Calculated properties

compound, symmetry, method, enthalpy of formation [eV/atom]
Mg3HgO4, R-3m, DFT-LDA, -2.61